hydroxylated m-HfO2(-111) with terminal and bridging OH coverages of 2.3 and 2.3 nm⁻², surface O atom (bonded to Hf, and to Hf of the adsorbate; accepting an H bond from O; level with the adsorbate-free surface's top heavy atom) beside the adsorbed product of the step O-H* + HfCp2Cl2 → O-Hf(C5H5)2Cl* + HCl, coverage 0.76 × 10¹⁴ cm⁻²; r2SCAN+rVV10 (remark: the product may have lower forms); d(O–Hf) 2.02 angstrom; distance from surface O to the bonded Hf atom of the adsorbate 1.92 angstrom; d(H···A) of the H-bond accepted from O 1.90 angstrom